DFT results

Compound, Space group, System, Theory, Remark, Result
chalcopyrite NaPN2, I-42d, -, r2SCAN, -, shear modulus 93 GPa; Young's modulus 229 GPa
Bi3O2Se3, I4/mmm, interstitial Cl (Cl_i), "r2SCAN+rVV10, against HSE06's band edges", -, "defect's donor level, below the conduction-band bottom 0.19 eV; defect's acceptor level, above the valence-band top 0.70 eV; defect's deepest level, from the nearer band edge 0.19 eV"
Li2SnN2, P-3m1, "neutral missing N atom (v_N), N-rich", r2SCAN, -, defect formation energy 3.40 eV
NaNb2O4, Pbcm, -, r2SCAN, the magnetic order is undecided, largest atomic moment 0.20 μB; magnetisation 0.06 T; size of the spin polarisation at Fermi level 8 %
CaSO4 (calcium sulfate), P6_222, -, HSE06, -, computed band gap 7.62 eV
Nb5GaSn2, I4/mcm, (411) surface plane, r2SCAN+rVV10, -, surface energy 2.24 J/m²
Ca5Sb3, P63/mcm, -, r2SCAN+rVV10, -, mean energy of a set of vacancies 1.23 eV
In4Sb2Se9, P21/m, -, HSE06+D3, -, computed band gap 1.61 eV
PaSc3, P-6m2, -, r2SCAN, -, volume 24.4 Å³ per atom
BaMg2O3, Cmc2_1, -, "derived from HSE06, and from the study of self-trapping (r2SCAN, with the carrier's self-interaction removed), with any spin-orbit correction", -, "computed band gap, with any spin-orbit shift, less the depth of the self-trapped hole's level 3.58 eV"
Gd2Pt, Pnma, -, r2SCAN, the magnetic order is undecided, largest atomic moment 7.18 μB; magnetisation 2.30 T; size of the spin polarisation at Fermi level 15 %; lead of parallel spins over the best other order 3 meV per magnetic atom
HfSe2S, P21/m, "scheme: MBD-FI, parts: layers", HSE06+MBD-FI (on r2SCAN+rVV10's structures), -, exfoliation energy in HSE06+MBD-FI 17.9 meV/Å²